Calculated properties

1. NaCl-type cerium nitride: PBEsol+D3(BJ)+SOC N(E) within ~0.2 eV of EF 1.582 states/eV per atom, mean Fermi velocity ⟨vF⟩ 1.804 10⁵ m/s